First-principles data

## bare Pnma-NiSi(010) (shortest cell edge along b), C atom (in C2H6Pt; bonded to 3 H and Pt, and to Ni of the surface) of reacted Pt(MeCp)Me3 (split into C2H6Pt (on Ni and Si), C6H7 (on Ni and Si) and CH3 (on Si)), coverage 0.89 per nm²
PBEsol ΔSCF on r2SCAN+rVV10 geometries results
remark: not checked against measurements; the thin slab distorts; the surface is metastable, as it has a lower form; other products may be lower
C 1s binding energy plus the adsorbate-free surface's work function, minus the 1s binding energy of C bonded to 3 H and Pt in gas-phase Pt(MeCp)Me3: -1.13 eV

## Ta$_2$AlC (P6$_3$/mmc), Pt diffusion by exchange with a vacancy, on Al's site, paired with a vacancy of Al
DFT-r2SCAN results
remark: this method missed its lab check
activation energy of diffusion at a fixed vacancy concentration: 0.79 eV

## In$_2$O$_3$ with an amorphous structure, reaction In-O + NH3 → In-NH2 + H-O of one molecule with one In-O bond, at one 2.21 Å bond picked for a low transition state, with the attacked In bonded to 5 O, and the leaving O to 4 In at angles of 86°, 94° and 146° to the bond
transition-state theory on r2SCAN+rVV10 results
remark: not checked against measurements; a learned potential made the glass; other bonds change too; the search is unsure in glasses with a metal; no tunnelling or back reaction
log₁₀ of the elementary-step rate constant in s⁻¹ once the molecule has reached the bond, at 400 °C: 11.1
log₁₀ of the elementary-step rate constant in s⁻¹ once the molecule has reached the bond, at 900 °C: 12.1

## tetragonal perovskite BaTiO$_3$, Be$_{\mathrm{Ba}}$
DFT-HSE06 results
remark: the perfect host is probably unstable at 0 K; this charge state isn't settled
r$_{min}$(Be–O), charge state q = +2: 1.53 Å
displacement of Be from the lattice site in charge state +2: 1.49 Å
r$_{min}$(Be–O), charge state q = 0: 1.72 Å
displacement of Be from the lattice site in charge state 0: 1.60 Å

## amorphous Ga-Zn oxide (Ga:Zn = 1:1), O atom (bonded to 1 Ga and 2 Zn; 2.61 Å from the defect) at interstitial H (charge +1; as a hydroxyl; nearest metals Ga at 2.4 Å, Ga at 2.5 Å, Ga at 2.6 Å, Zn at 2.9 Å and Zn at 3.1 Å)
LAK on r2SCAN geometries results
remark: such values missed their lab check; a learned potential made the glass; includes a lasting rearrangement of the glass; the sign means little, as η is near 1
¹⁷O NMR quadrupolar coupling parameter C_Q: -4.47 MHz

## bond scission step SiH$_2$I$_2$* → SiH$_2$I* + I* on the Co/Si-terminated (100) facet of CoSi decorated with Co adatoms at 20.5 nm⁻², 1.17 nm² cell
rev-vdW-DF2 results
remark: this method missed its lab check on clean surfaces' barriers; an adsorbed state may be short-lived; it may split as it lands; further bonds break past the saddle
reaction barrier measured from the adsorbed reactant: 0.07 eV

## amorphous Ga-Zn oxide (Ga:Zn = 1:5), O atom (bonded to 3 Ga; 2.82 Å from the defect) at an O vacancy holding one H (charge +1; as H on metal; the missing O was bonded to 2 Ga and 1 Zn; nearest metals Ga at 1.7 Å, Zn at 2.0 Å, Ga at 2.9 Å, Zn at 3.1 Å and Ga at 3.4 Å)
HSE06 on r2SCAN geometries results
remark: such values missed their lab check; a learned potential made the glass
¹⁷O NMR quadrupolar coupling parameter C_Q: 5.82 MHz

## reaction [V(H$_2$O)$_6$]³⁺ + C$_6$H$_5$O$_7$³⁻ = [V(C$_6$H$_5$O$_7$)(H$_2$O)$_3$] + 3 H$_2$O in water, ligand, in any protonation state: citrate
r2SCAN-D4/SMD//B3LYP-D4 with 12 explicit outer waters results
remark: the same calculation in ωB97M-V/SMD missed its lab check; the method's mean absolute error on like measurements is 2.9 log units
log10 of the complex formation constant at 25 °C: 18.1

## amorphous mixed oxide of indium, gallium and zinc in the atomic proportions 1:2:1, metal with a share of the trapped electrons at interstitial H (charge -1; with two electrons trapped on metals)
DFT-r2SCAN results
remark: such values missed their lab check, which had only other elements; a learned potential made the glass; some sites may ionize in a larger cell; most sites include a lasting rearrangement of the glass; most sites are probably less stable than at charge +1
¹¹⁵In C_Q magnitude (mean of 27 In sites): 339 MHz
lower end of the range of ¹¹⁵In C_Q magnitudes at 27 indium sites: 200 MHz
largest ¹¹⁵In NMR quadrupolar coupling magnitude C_Q among 27 sites where the atom in question is indium: 527 MHz
standard deviation (1σ) of the magnitude of the ¹¹⁵In quadrupolar coupling constant C_Q over 27 In sites: 78 MHz
average magnitude of C_Q = e²qQ/h for ¹¹⁵In over the 9 sites with In–O coordination number 3: 373 MHz
average magnitude of C_Q = e²qQ/h for ¹¹⁵In over the 13 sites with In–O coordination number 4: 315 MHz

## adsorbate-free Ta (110) facet, C atom (in C10H8Mg; bonded to H and 2 C, and to Ta of the surface; one of 2 alike) of reacted MgCp2 (split into C10H8Mg (on Ta) and 2 × H (on Ta)), coverage 0.81 per nm²
PBEsol ΔSCF on r2SCAN+rVV10 geometries results
remark: its lab check passed, but had no case like this; other products may be lower
C 1s binding energy (referenced to the Fermi level, calibrated to one measured line): 284.03 eV

## a (110) superlattice of perovskite SrZrO3 and BaZrO3, 1 and 1 cation planes in turn, stress-free
DFT-PBEsol results
remark: not checked against measurements
excess energy over a mechanical mixture of 0.5 perovskite SrZrO$_3$ and 0.5 perovskite BaZrO$_3$: 50.6 meV per formula unit

## wurtzite AlN (P6$_3$mc), Mg$_{\mathrm{Al}}$-Ge$_{\mathrm{Al}}$ complex, charge -1, spin 1/2, about C1 symmetry, nucleus: Al with 4 N at 1.83 to 1.91 Å, 3.21 Å from the atom with the most spin
r2SCAN on HSE06 geometries results
remark: this charge is never the stable one
²⁷Al quadrupolar coupling constant: -4.61 MHz
net spin within the atom's Voronoi cell: 0.010 electrons